Computed values

formula  symmetry  case  theory  remark  result
Ba3 O9 Ti1 Zr2 (10-12)  P-3m1  outermost layer a half layer of O, subsurface Ba3Zr2TiO3  r2SCAN  -  Δz of surface O (positive away from the slab center) -0.35 Å
Gd3MnI3  P21/m  (001) surface, ending in I over I and Gd  r2SCAN+rVV10  -  surface energy per unit area 0.19 J/m^2
Mg2HgZn2Se5  I-4m2  neutral Se vacancy, site 4f at 0 0.5 0.06, Se-rich  r2SCAN+rVV10  -  E_f 1.96 eV
zinc orthostannate (Zn2SnO4)  P4122  O-site Cl (Cl_O), 8d (0.01, 0.26, 0.76), at the defect's most favourable chemical potentials  r2SCAN with HSE06 band edges  -  formation energy E_f of the defect with charge +1 for a Fermi level at the top of the valence band -1.51 eV; formation energy E_f of the defect with charge 0 for a Fermi level at the top of the valence band 1.72 eV
Ga1 Pd1 Sm1 (101)  Pnma  outermost layer Sm, subsurface Pd, Sm and Ga  r2SCAN  -  Δz of surface Sm (positive away from the slab center) -0.14 Å
trigonal GST-147  -  neutral Ge vacancy (V_Ge), Ge-rich growth conditions  r2SCAN+rVV10  -  formation energy before geometry optimization 0.04 eV; change in total magnetic moment 0.0 Bohr magnetons
cotunnite-type lead bromide (100)  Pnma  outermost layer Br, subsurface Pb and Br, from the bulk band edges  r2SCAN+rVV10  -  CBM depth below vacuum 3.68 eV
ordered Mg0.75Hg0.25S (210)  P-43m  outermost layer a half layer of Mg, subsurface S  r2SCAN  -  position of filled surface states above the valence band edge 0.45 eV; mean tensile surface stress (τ11 + τ22)/2 0.4 N/m
Cu2Mg0.5Mn0.5SiSe4  Pmn21  random solid solution  r2SCAN  -  mean abs. μ_spin in Mn spheres 4.27 Bohr magnetons
Sr2CrTaO6  Fm-3m  (110) surface, ending in half a plane of O over Sr2CrTaO2  r2SCAN+U  -  Δz of surface O (positive away from the slab center) -0.34 Å
B4 O11 Sc2 Sr2 (010)  P-1  outermost layer O, subsurface SrO, from the bulk band edges  r2SCAN  -  VBM depth below vacuum 6.47 eV
S1 Sc2 Se2  C2/m  Se-site F (F_Se), in the growth limit that most favours this defect  r2SCAN with HSE06 band edges  -  formation energy E_f of the defect with charge +1 for a Fermi level at the top of the valence band -0.26 eV; formation energy E_f of the defect with charge 0 for a Fermi level at the top of the valence band 1.25 eV
stannite copper cadmium germanium selenide  -  Cd-site In (In_Cd)  DD-RSH-CAM  -  charge-state transition level (+/0) referenced to the VBM 1.21 eV; charge-state transition level (+/0) under the CBM 0.00 eV
Bi1 In3 Te6  P21/m  In self-interstitial (In_i), in the growth limit that most favours this defect  r2SCAN+rVV10 with HSE06 band edges  -  defect formation energy at mid-gap 1.11 eV
orthorhombic perovskite praseodymium indate  -  O-site N (N_O), 8d (0.2, 0.56, 0.69), at the defect's most favourable chemical potentials  r2SCAN with HSE06 band edges  further charges may be stable  defect formation energy at mid-gap 2.78 eV
Ag2 In2 S3 Se1  C2  In-site Ni (Ni_In)  r2SCAN+rVV10 with HSE06 band edges  -  E_ZPL (hole capture, initial charge -1) 0.82 eV; reorganisation energy λ for hole capture by a centre of charge -1 0.16 eV; mean energy of the phonons coupled to hole capture by a centre of charge -1 21 meV; HR factor S, lower limit (h⁺ capture, charge state -1) 7.4; classical barrier for nonradiative hole capture in charge state -1 0.68 eV; Eem (radiative h⁺ capture, initial charge -1) 0.66 eV